Calculated properties

At the LC-ωPBE level, SnSc2Se2Te2 (P1) shows a calculated electronic band gap of 4.49 eV.

According to rev-vdW-DF2, AlCl6In (No. 5) has a calculated electronic band gap of 3.52 eV.